DFT results

Task: estimate the DFT-LDA result for SrMg5P4 (space group P-3m1, trigonal) (applied [11-20]–[0001] shear of +2.25%) (remark: doubtful: the k-points may have missed a band edge, or a crossing of bands).
Answer: theoretical Eg 1.14 eV

Task: estimate the r2SCAN meta-GGA result for Sc5HfMn4 (space group P4/mmm).
Answer: theoretical Eg 0.00 eV

Task: estimate the r2SCAN meta-GGA result for Cs2ZrBr5Cl (space group I4mm, tetragonal).
Answer: theoretical Eg 3.15 eV

Q: What does DFT (PBEsol) give for Ti4MoSi3 (space group Cmmm) (at 8 GPa)?
A: The theoretical Eg is 0.00 eV.

Task: estimate the HSE06+D3(BJ) result for Sc2CF2 (space group R-3m, rhombohedral) (applied [11-20]–[0001] shear of +0.75%).
Answer: theoretical Eg 1.84 eV

Task: estimate the PBEsol+SOC result for Ce3GeN (space group Pm-3m, cubic).
Answer: theoretical Eg 0.00 eV

Task: estimate the DD-r2SCANH result for C16H8N2 (space group P-1, triclinic) (pressure: 1 GPa).
Answer: theoretical Eg 2.76 eV

Q: What does mBJ give for Ba2ScNbO6 (space group Amm2, orthorhombic)?
A: The theoretical Eg is 2.11 eV.

Q: What does PBE0-1/3 give for K4Ag3AuZr2S8 (space group C2, monoclinic) (uniaxial strain ∥ [001]: -0.8%)?
A: The theoretical Eg is 3.90 eV.

In experiments on unstrained WC (P-6m2), the band gap is 0 eV (a metal, no gap).
Q: What does HSE06 hybrid DFT give for hexagonal WC (space group P-6m2) (+1.5% biaxial strain in the (11-20) plane)?
A: The theoretical Eg is 0.00 eV.

Q: What does HSE06+D3 give for AsNS2F6 (space group C2/m)?
A: The theoretical Eg is 3.55 eV.

Task: estimate the AM05 result for In7P2As3Sb2 (space group R3m).
Answer: theoretical Eg 0.00 eV

Q: What does HSE06+D3(BJ) give for HfVBr6 (space group P-31m, trigonal) (collinear up-up-down state)?
A: The theoretical Eg is 2.35 eV.

Q: What does rVV10 give for SbPbF7 (space group P-1) (at 4 GPa)?
A: The theoretical Eg is 3.26 eV.

Task: estimate the DFT (PBEsol) result for YAgSi (space group P-62m).
Answer: theoretical Eg 0.00 eV

Q: What does r2SCANh give for Al2Te2S3 (space group C2/m, monoclinic)?
A: The theoretical Eg is 1.39 eV.

Q: What does HISS give for Ta2Ir5RuAl4 (space group I4/mmm, tetragonal)?
A: The theoretical Eg is 0.00 eV.

Q: What does BEEF-vdW give for La2CoIr3B4C2 (space group P42/mcm, tetragonal)?
A: The theoretical Eg is 0.00 eV.

Task: estimate the DFT (PBEsol) result for Ru3PtNi2 (space group Cmmm, orthorhombic).
Answer: theoretical Eg 0.00 eV

Q: What does DD-r2SCANH give for orthorhombic CaZrO3 (pressure: 12 GPa)?
A: The theoretical Eg is 6.64 eV.

Task: estimate the GLLB-SC result for Al7P6Sb (space group Cm, monoclinic).
Answer: theoretical Eg 1.27 eV

Task: estimate the HSE06 hybrid DFT result for BaSrPdAg3Ga4 (space group I212121, orthorhombic) (uniaxial strain ∥ [001]: +1.5%).
Answer: theoretical Eg 0.00 eV

Task: estimate the HISS+SOC result for In2AsSb2P5 (space group I-4m2, tetragonal).
Answer: theoretical Eg 0.00 eV

Task: estimate the HSE06 hybrid DFT result for LiRuO3 (space group P21/m, monoclinic).
Answer: theoretical Eg 0.00 eV

Q: What does r2SCAN meta-GGA give for KH2PO3Se (space group Cm, monoclinic) (applied [100]–[010] shear of +3.6%)?
A: The theoretical Eg is 4.53 eV.

Q: What does PBEsol+DMFT give for TiPt2Al5 (space group P2/m)?
A: The theoretical Eg is 0.00 eV.

Q: What does rSCAN give for MAX-phase Ta2GaC?
A: The theoretical Eg is 0.00 eV.

Task: estimate the HSE06 hybrid DFT result for Ba2SrPbS4 (space group P2/m, monoclinic) (keeping the Ba2SrCaS4 lattice).
Answer: theoretical Eg 2.88 eV

Task: estimate the HSE06 hybrid DFT result for YCo2B2 (space group I4/mmm, tetragonal) (keeping the YCo2P2 lattice).
Answer: theoretical Eg 0.00 eV

When La2O3 (P-3m1) is measured, the band gap is 5.4 eV.
Q: What does HSE06 hybrid DFT give for hexagonal La2O3 (space group P-3m1, trigonal)?
A: The theoretical Eg is 5.28 eV.

Task: estimate the r2SCAN meta-GGA result for WB4 (space group Immm, orthorhombic) (applied [100]–[010] shear of +3.38%).
Answer: theoretical Eg 0.00 eV

Q: What does HSE06 hybrid DFT give for VRuPdSi3 (space group Pmm2) (on the lattice of VRuCoSi3)?
A: The theoretical Eg is 0.00 eV.